Calculated properties

With r²SCAN, we obtain for an O atom (bonded to 3 Ga; 3.19 Å from the defect) at an O vacancy (charge 0; the missing O was bonded to 1 In, 1 Ga and 1 Zn; nearest metals Ga at 1.4 Å, Zn at 1.5 Å, In at 2.8 Å, Ga at 3.3 Å and Zn at 3.5 Å) in amorphous phase of In-Ga-Zn-O with 1:1:4 cation stoichiometry (remark: not checked against measurements; a learned potential made the glass; with the core hole its sign may differ) an initial-state O 1s binding-energy shift (relative to its element's mean in the defect-free film) of 0.34 eV and an initial-state O 1s binding-energy shift (relative to the same atom without the defect) of -0.33 eV.
Calculations on an O atom (bonded to 2 In and 2 Zn; 3.24 Å from the defect) at interstitial H (charge +1; as a hydroxyl; nearest metals Zn at 2.3 Å, In at 2.5 Å, Zn at 2.8 Å, In at 2.9 Å and Zn at 3.1 Å) in amorphous InGaZnO4 (cooled at 270 K/ps) with r²SCAN (remark: not checked against measurements; a learned potential made the glass; without the cell's charged background, about 0.2 eV higher per unit of positive charge; with the core hole its sign may differ) yield an initial-state O 1s binding-energy shift (relative to its element's mean in the defect-free film) of 0.26 eV and an initial-state O 1s binding-energy shift (relative to the same atom without the defect) of 0.02 eV.
Calculations on an O atom (bonded to 2 In and 1 Zn; to 3 In and 1 Zn without the defect; 1.60 Å from the defect) at interstitial H (charge +1; as a hydroxyl; nearest metals In at 2.3 Å, Zn at 2.5 Å, In at 2.6 Å, In at 2.6 Å and In at 2.9 Å) in a-InZnO (In:Zn = 1:1) with r²SCAN (remark: not checked against measurements; a learned potential made the glass; without the cell's charged background, about 0.2 eV higher per unit of positive charge; with the core hole its sign may differ) yield an initial-state O 1s binding-energy shift (relative to its element's mean in the defect-free film) of -0.20 eV and an initial-state O 1s binding-energy shift (relative to the same atom without the defect) of 0.01 eV.
Calculations on an O atom (bonded to 2 Ga and 1 Zn; 3.96 Å from the defect) at interstitial H (charge +1; as a hydroxyl; nearest metals Ga at 2.2 Å, Ga at 2.3 Å, Ga at 2.6 Å, Ga at 2.8 Å and Ga at 3.4 Å) in a-GaZnO (Ga:Zn = 2:1) with r²SCAN (remark: not checked against measurements; a learned potential made the glass; without the cell's charged background, about 0.2 eV higher per unit of positive charge; with the core hole its sign may differ) yield an initial-state O 1s binding-energy shift (relative to its element's mean in the defect-free film) of -0.33 eV and an initial-state O 1s binding-energy shift (relative to the same atom without the defect) of 0.14 eV.
With r²SCAN, we obtain for an O atom (bonded to 3 In and 1 Zn; 3.65 Å from the defect) at an O vacancy (charge 0; the missing O was bonded to 1 In and 3 Zn; nearest metals Zn at 1.8 Å, Zn at 1.8 Å, Zn at 1.8 Å, In at 2.2 Å and Zn at 3.1 Å) in a-InZnO (In:Zn = 1:3) (remark: not checked against measurements; a learned potential made the glass; includes a lasting rearrangement of the glass; with the core hole its sign may differ) an initial-state O 1s binding-energy shift (relative to its element's mean in the defect-free film) of -0.43 eV and an initial-state O 1s binding-energy shift (relative to the same atom without the defect) of -0.07 eV.
Calculations on an O atom (bonded to 2 In, 1 Ga and 1 Zn; 3.80 Å from the defect) at interstitial H (charge -1; as a hydroxyl; nearest metals Zn at 2.6 Å, In at 2.7 Å, In at 2.8 Å, In at 3.0 Å and Ga at 3.2 Å) in amorphous In-Ga-Zn oxide (In:Ga:Zn = 2:2:1) with r²SCAN (remark: not checked against measurements; a learned potential made the glass; metals trap two of the electrons, and in HSE06 such forms are almost never as stable as charge +1; includes a lasting rearrangement of the glass; without the cell's charged background, about 0.2 eV higher per unit of positive charge; with the core hole its sign may differ) yield an initial-state O 1s binding-energy shift (relative to its element's mean in the defect-free film) of -0.43 eV and an initial-state O 1s binding-energy shift (relative to the same atom without the defect) of -0.37 eV.
With r²SCAN, we obtain for an O atom (bonded to 3 In; to 4 In without the defect; 2.53 Å from the defect) at an O vacancy holding one H (charge -1; as H on metal; the missing O was bonded to 3 In and 1 Ga; nearest metals Ga at 1.6 Å, In at 2.3 Å, In at 2.6 Å, In at 3.0 Å and In at 3.6 Å) in a-InGaO (In:Ga = 3:1) (remark: not checked against measurements; a learned potential made the glass; it may ionize in a larger cell; metals trap two of the electrons, and in HSE06 such forms are almost never as stable as charge +1; without the cell's charged background, about 0.2 eV higher per unit of positive charge; with the core hole its sign may differ) an initial-state O 1s binding-energy shift (relative to its element's mean in the defect-free film) of -0.45 eV and an initial-state O 1s binding-energy shift (relative to the same atom without the defect) of -0.54 eV.
With r²SCAN, we obtain for an O atom (bonded to 3 In; 2.62 Å from the defect) at an O vacancy (charge +2; the missing O was bonded to 4 In; nearest metals In at 2.2 Å, In at 2.5 Å, In at 2.9 Å, In at 3.0 Å and In at 3.6 Å) in am-In₂O₃ (remark: not checked against measurements; a learned potential made the glass; without the cell's charged background, about 0.2 eV higher per unit of positive charge; with the core hole its sign may differ) an initial-state O 1s binding-energy shift (relative to its element's mean in the defect-free film) of 0.12 eV and an initial-state O 1s binding-energy shift (relative to the same atom without the defect) of 0.17 eV.
Calculations on an O atom (bonded to 3 In and 1 Ga; to 1 In, 1 Ga and 1 Zn without the defect; 3.98 Å from the defect) at interstitial H (charge -1; as H on metal; nearest metals Zn at 1.7 Å, In at 1.9 Å, Ga at 2.4 Å, Zn at 3.2 Å and In at 3.3 Å) in amorphous In-Ga-Zn oxide (In:Ga:Zn = 3:1:2) with r²SCAN (remark: not checked against measurements; a learned potential made the glass; usually not the lowest form at this charge; without the cell's charged background, about 0.2 eV higher per unit of positive charge; with the core hole its sign may differ) yield an initial-state O 1s binding-energy shift (relative to its element's mean in the defect-free film) of 0.09 eV and an initial-state O 1s binding-energy shift (relative to the same atom without the defect) of 0.01 eV.
Calculations on an O atom (bonded to 2 In, 1 Ga and 1 Zn; 3.15 Å from the defect) at interstitial H (charge -1; as H on metal; nearest metals In at 1.8 Å, In at 2.0 Å, In at 3.0 Å, Ga at 3.0 Å and Zn at 3.2 Å) in amorphous In-Ga-Zn oxide (In:Ga:Zn = 2:1:2) with r²SCAN (remark: not checked against measurements; a learned potential made the glass; usually not the lowest form at this charge; without the cell's charged background, about 0.2 eV higher per unit of positive charge; with the core hole its sign may differ) yield an initial-state O 1s binding-energy shift (relative to its element's mean in the defect-free film) of -0.34 eV and an initial-state O 1s binding-energy shift (relative to the same atom without the defect) of -0.14 eV.
Calculations on an O atom (bonded to 1 Ga and 2 Zn; 3.45 Å from the defect) at an O vacancy holding one H (charge +1; as H on metal; the missing O was bonded to 1 In, 1 Ga and 2 Zn; nearest metals Zn at 2.0 Å, Zn at 2.0 Å, In at 2.2 Å, Ga at 2.5 Å and Zn at 3.4 Å) in amorphous phase of In-Ga-Zn-O with 1:1:2 cation stoichiometry with r²SCAN (remark: not checked against measurements; a learned potential made the glass; without the cell's charged background, about 0.2 eV higher per unit of positive charge; with the core hole its sign may differ) yield an initial-state O 1s binding-energy shift (relative to its element's mean in the defect-free film) of -0.20 eV and an initial-state O 1s binding-energy shift (relative to the same atom without the defect) of 0.04 eV.
Calculations on an O atom (bonded to 2 Ga and 1 Zn; 2.70 Å from the defect) at interstitial H (charge +1; as a hydroxyl; nearest metals Ga at 2.4 Å, Zn at 2.5 Å, Zn at 2.5 Å, Zn at 2.6 Å and Zn at 2.8 Å) in a-GaZnO (Ga:Zn = 1:2) with r²SCAN (remark: not checked against measurements; a learned potential made the glass; includes a lasting rearrangement of the glass; without the cell's charged background, about 0.2 eV higher per unit of positive charge; with the core hole its sign may differ) yield an initial-state O 1s binding-energy shift (relative to its element's mean in the defect-free film) of 0.48 eV and an initial-state O 1s binding-energy shift (relative to the same atom without the defect) of 0.19 eV.